Ta at the Σ17 (410)[001] symmetric tilt grain boundary in fcc Cu, 1.26 solute atoms per nm² by DFT-r2SCAN (remark: this method missed its lab check) → strongest-binding-site segregation energy, relative to the most stable site in bulk Cu (negative if bound) -1.09 eV